Calculations on the band of the bend of OH bonded to Si (mixed with the Si-O stretch of OH bonded to Si; motion of the slab's own bonds; 2 modes per cell) at the reacting site before the step O-H* + SiPh(OMe)3 → O-SiPh(OMe)2* + MeOH on α-cristobalite SiO2(101) surface with 4.9 single silanol groups per nm² (simulation cell of 1.6 nm²) with rev-vdW-DF2 (remark: such values missed their lab check in r2SCAN+rVV10) yield a harmonic band position averaged over modes with intensities as weights of 977 cm^-1.